Calculated properties

Formula & Space group & System & Method & Remark & Ionization energy [eV] \\
\hline
SnPt3S2Se6 & Pm & sheet, 1 layer & r2SCAN+D3(BJ) & doubtful & 5.9 \\
YHSe2 & - & neutral Se vacancy (3-fold site) in a sheet, 32-atom cell & DFT-LDA & doubtful & 6.1 \\
Ag2Cu2TeO6 & - & (010) film, about 9 Å thick (on the ordered crystal's own axes), with Co for the outermost Cu & r2SCAN meta-GGA & - & 5.1 \\
CsNaPH & P3m1 & (11-20) surface, 15.2 Å film & HISS & - & 3.4 \\
HgNaSe & C2/m & (010) surface plane, 13.4 Å thick layer & DFT (PBEsol) & - & 4.8 \\
Cs3RbNa2As2 & P3m1 & (11-20) surface, 5.4 Å film & HSE06 hybrid DFT & - & 2.1 \\
RaTe & Fm-3m & (110) surface, 12.6 Å film & N12-SX & - & 4.0 \\
PbTe$_2$ & Pa-3 & (001) surface plane, 7.6 Å thick layer & HSE06 hybrid DFT & - & 4.7 \\
Mg2Cd3S3Te2 & R3m & (11-20) surface, 6.4 Å film & HSE06 hybrid DFT & - & 6.0 \\
GaInPAs & Pmm2 & (010) surface plane, 10.2 Å thick layer & DFT (PBEsol) & - & 4.9 \\
Sc$_2$Te$_3$ & R-3c & (0001) surface plane, 13.2 Å thick layer & DFT (PBEsol) & - & 5.4 \\
Zn$_2$TlCsSb$_2$ & P-3m1 & (11-20) surface plane, 11.3 Å thick layer & HISS & - & 3.9 \\
thortveitite-type Co$_2$As$_2$O$_7$ & - & (110) surface plane, 14.9 Å thick layer & HISS & doubtful: the cells may differ in a second way, such as a distortion that only some of them made, so their differences needn't come from the stated change & 8.7 \\
CaInO2Cl & C2/m & (100) surface, 16.2 Å film & r2SCAN meta-GGA & - & 6.7 \\
K$_5$RbAs$_2$ & P3m1 & (11-20) surface plane, 11.5 Å thick layer & DFT-LDA & - & 2.6 \\
Zn$_2$Cd$_3$SeTe$_4$ & Imm2 & (100) surface plane, 8.8 Å thick layer & HSE06 hybrid DFT & - & 5.8 \\
Pd$_3$K$_2$Te$_4$ & Fmmm & (001) surface plane, 13.5 Å thick layer & DFT (PBEsol) & - & 3.5 \\
Zn$_2$AgBO$_4$ & I-42m & (100) surface plane, 7.1 Å thick layer & HSE06 hybrid DFT & - & 7.4 \\
BiNiLa & F-43m & (110) surface plane, 11.7 Å thick layer & DFT (PBEsol) & - & 3.4 \\
V$_2$CuO$_6$ & P-1 & (110) surface plane, 9.6 Å thick layer & DFT (PBEsol) & - & 7.8 \\
AcFI$_2$ & - & Br dopant on an I site (BrI) in a sheet, 1 out of 18 & r2SCAN+D4 & - & 7.0 \\
BiSO & I4/mmm & (100) surface plane, 3.9 Å thick layer & r2SCAN+D3(BJ)-ATM & - & 5.4 \\
Cd$_5$S$_3$SeTe & Imm2 & (010) surface plane, 4.3 Å thick layer & HSE06 hybrid DFT & - & 5.7 \\
Cd$_3$S$_2$Te & Imm2 & (010) surface plane, 19.3 Å thick layer & DFT (PBEsol) & - & 5.3 \\